Calculations on deposition of ruthenium on Ru(0001) by thermal ALD cycles of Ru(p-cymene)(C(CH2)3)/CH3CH(CH3)OH (doses: 10 Pa for 2 s then 100 Pa for 10 s, with 5 s purges, cymene: p-cymene, tmm: trimethylenemethane) with a mean-field microkinetic model on r²SCAN+rVV10//rev-vdW-DF2 (worse than guessing on published processes) (remark: this model missed its lab check; the model has no sink for the precursor's carbon, so any that stays limits growth; no growth of Ru, with solid C favoured; that may be false, as this functional puts deposition too far uphill) yield a net per-cycle Ru growth at 100 °C of 0.00 atoms/nm², a net per-cycle Ru growth at 200 °C of 0.00 atoms/nm², a net per-cycle Ru growth at 300 °C of 0.00 atoms/nm² and a net per-cycle Ru growth at 400 °C of 0.00 atoms/nm².